r²SCAN gives Cs2AgCuBr3Cl3 (Fmm2) a mean distance from Cl to its nearest neighbour of 2.340 Å.
rVV10 predicts that At₂BrCl₅ (Cm) has a mean distance from Cl to its nearest neighbour of 2.585 Å and a mean distance from Br to its nearest neighbour of 2.932 Å.